{"formula": "Cs2Ge2O3", "sg": "I213", "xc": "derived from G0W0@HSE06", "one-shot GW bandgap correction ΔEg on top of HSE06 [eV]": 1.15}
{"formula": "rock-salt barium oxide", "xc": "derived from G0W0@HSE06", "one-shot GW bandgap correction ΔEg on top of HSE06 [eV]": 0.98}
{"formula": "LiCaN", "sg": "Pnma", "case": "start: HSE06", "xc": "derived from G0W0@HSE06", "one-shot GW bandgap correction ΔEg on top of HSE06 [eV]": 0.51}
{"formula": "CsRbH2", "sg": "P4/mmm", "case": "start: HSE06", "xc": "derived from G0W0@HSE06", "one-shot GW bandgap correction ΔEg on top of HSE06 [eV]": 1.74}
{"formula": "KMgP", "sg": "P4/nmm", "case": "start: HSE06", "xc": "derived from G0W0@HSE06", "one-shot GW bandgap correction ΔEg on top of HSE06 [eV]": 0.54}
{"formula": "BaPtF4", "sg": "I4/mcm", "xc": "derived from G0W0@HSE06", "one-shot GW bandgap correction ΔEg on top of HSE06 [eV]": 2.50}
{"formula": "CrO(OH)", "sg": "Pmn21", "case": "start: HSE06", "xc": "derived from spin-polarised G0W0@HSE06", "one-shot GW bandgap correction ΔEg on top of HSE06 [eV]": 0.63}
{"formula": "K2PH2", "sg": "Imm2", "case": "start: HSE06", "xc": "derived from G0W0@HSE06", "one-shot GW bandgap correction ΔEg on top of HSE06 [eV]": 1.12}